Simulation summary

Q: What does r2SCAN with the gap of HSE06, with independent particles give for MgAs₂Br₂ in R-3m?
A: The film extinction coefficient at 193 nm is 1.16 and the Re(ñ) of the film at 193 nm is 1.87.

Q: What does Boltzmann equation in PET-MAD, on a structure that the potential relaxed and DFT didn't give for CuPd3O4 in Pnnm (temperature: 300)?
A: The average lattice thermal conductivity at 300 K from the Boltzmann transport equation with a machine-learned potential is 35.54 W m⁻¹ K⁻¹, the κL along the highest-κL direction (BTE, MLIP, 300 K) is 39.19 W m⁻¹ K⁻¹, the Boltzmann-transport lattice thermal conductivity κl along the poorest-conducting direction at 300 K from a machine-learned force field is 32.73 W m⁻¹ K⁻¹, the MLIP-based Boltzmann-transport lattice thermal conductivity anisotropy (highest/lowest direction) at 300 K is 1.20, the MLIP-BTE average κ_lat at 300 K with no isotope scattering is 37.78 W m⁻¹ K⁻¹ and the average phonon broadening relative to mode frequency at 300 K from the BTE with a machine-learning force field is 0.68 %.

Task: estimate the DFT (PBEsol) result for Rb₄O in Pbam.
Answer: electrical resistivity at 300 K 15.3 μΩ cm

Task: estimate the r2SCAN meta-GGA result for the (01-12) surface of Mg3V2O8 in R-3m.
Answer: surface energy γ 1.23 J/m2

Q: What does r2SCAN meta-GGA give for Ac3Ag3As4 in I-43d?
A: The magnetic moment per atom is 0.00 μB per atom.

Q: What does r2SCAN meta-GGA give for BaSrO2 in R-3m?
A: The modulus of rigidity is 46 GPa and the modulus of elasticity in tension is 117 GPa.

Task: estimate the rev-vdW-DF2 result for Sn(NH3)BrCl in Cm.
Answer: E_f -0.65 eV/atom

Task: estimate the r2SCAN+D4 result for Al4V2O11 in R32.
Answer: computed bandgap energy 3.29 eV

Task: estimate the r2SCANh result for ilmenite-type zinc metatitanate in R-3 (remark: without LO-TO splitting).
Answer: highest phonon wavenumber at q = 0 (without LO–TO splitting) 720 1/cm

Task: estimate the Boltzmann equation in PET-MAD, on a structure that the potential relaxed and DFT didn't result for Al₂ZnGeN₄ in I-42m (temperature: 300).
Answer: MLIP-BTE fraction of phonon thermal conductivity arising from intermode tunneling at 300 K 0.23 %, τ_4ph⁻¹/τ_tot⁻¹ for heat-carrying phonons at T = 300 K (machine-learned potential, Boltzmann equation) 2.6 %, cutoff MFP giving half of the total lattice thermal conductivity at 300 K by the BTE with a machine-learned force field 319.8 nm, lattice thermal conductivity along the a axis at 300 K from the Boltzmann transport equation with a machine learning interatomic potential 85.35 W m⁻¹ K⁻¹, bb component of the lattice thermal conductivity tensor at 300 K (BTE with MLIP force constants) 85.35 W m⁻¹ K⁻¹ and lattice thermal conductivity κL in the c direction at 300 K from the phonon BTE with a machine learning interatomic potential 72.99 W m⁻¹ K⁻¹

Q: What does r2SCAN meta-GGA give for NiTc₃La₂ in R-3m?
A: The magnetic moment per atom is 0.00 μB per atom.

Task: estimate the r2SCAN+rVV10, from the Fermi surface result for Te3Se4 in C2/c.
Answer: mean intraband plasma frequency 2.54 eV

Task: estimate the r2SCAN meta-GGA result for lead antimonate in P3₁21.
Answer: ρ 8.33 g/cm3, energy relative to competing phases 14 meV/atom and E_coh per atom 4.28 eV/atom

Q: What does r2SCAN+rVV10 give for nitric acid monohydrate in R-3?
A: The E_f is -0.73 eV/atom.

Q: What does r2SCAN+rVV10 give for AsS₂ in P2₁?
A: The magnetic moment per atom is 0.00 μB per atom.

Q: What does r2SCAN+rVV10, for the best-conducting or the mean polarisation give for ZnB₄N₄ in P-3m1?
A: The interband onset energy (interband ε₂ = 1, best-conducting or average polarisation) is 0.38 eV and the ħω_p of the lowest plasmon (most conductive polarisation or polarisation average) is 1.59 eV.